Calculated properties

1. the reaction P2* → 2 P* on Si-terminated IrSi(011) (axes b < a < c): optB88-vdW//rev-vdW-DF2 (remark: the same calculation in rev-vdW-DF2 missed its lab check) activation energy from the adsorbed reactant 0.89 eV
2. one nickel atom incorporated on the molybdenum sublattice of Mo3Si at 2.4 Å below the silicon-terminated (110) face: BEEF-vdW on rescaled rev-vdW-DF2 geometries (remark: the same calculation in rev-vdW-DF2 missed its lab check on pure metals) substitution energy relative to bulk Mo and ferromagnetic bulk Ni 0.68 eV, E_segr from a like site at 4.1 Å depth to this site (negative if exothermic) -0.44 eV
3. Sr adatom on free-standing 1L 1H-WS2 with one V_W point defect: r2SCAN+rVV10 (remark: not checked against measurements; leaving the opening costs more) Eb for penetration through the sheet, from the landing site 1.36 eV
4. reaction AlCpI* → Al(Cp)* + I* on Al/Sc-terminated Al3Sc(111): harmonic transition-state theory on RPBE//rev-vdW-DF2 decadic logarithm of the forward rate coefficient in s⁻¹ at 200 °C 11.0, decadic logarithm of the forward rate coefficient in s⁻¹ at 300 °C 11.2, decadic logarithm of the forward rate coefficient in s⁻¹ at 400 °C 11.3, log10 of the reverse reaction rate per site in s⁻¹ at unit coverages and 300 °C 7.4
5. GaF3(01-12) with one added GaF3 unit, reaction Ga* + F* + Sn(acac)2(g) → Ga(acac)* + SnF(acac)(g) at the added Ga atom (originally bonded to 6 F), 2.01 nm² cell: RPBE//r2SCAN+rVV10 (remark: not checked against measurements) reaction energy of the ligand's uptake -0.10 eV
6. low-density amorphous InGaZnO4 (5.53 g/cm³), O atom (bonded to 1 In, 2 Ga and 1 Zn; 3.93 Å from the defect) at an O vacancy holding one H (charge -1; as H on metal; the missing O was bonded to 1 In and 2 Ga; nearest metals Ga at 1.6 Å, In at 2.3 Å, Ga at 2.6 Å, Zn at 3.5 Å and Ga at 3.5 Å): HSE06 on r2SCAN geometries (remark: such values missed their lab check; a learned potential made the glass; metals trap two of the electrons, and in HSE06 such forms are almost never as stable as charge +1; includes a lasting rearrangement of the glass) nuclear quadrupole coupling constant C_Q of ¹⁷O 4.04 MHz
7. gas-phase dissociation YMe2(OH)⁺ → YMe(OH)⁺ + CH3: ωB97M-V//ωB97X-D3(BJ) (remark: not checked against measurements) ΔE_diss(0 K) 0.72 eV
8. wurtzite AlN with 8.33% Ca and 8.33% Zr on the cation sublattice, (0001) film at +1% biaxial strain, one quasi-random Al40Ca4Zr4N48 cell: DFT-LDA (remark: not checked against measurements) unit-cell edge length a 3.221 Å, lattice constant c 4.957 Å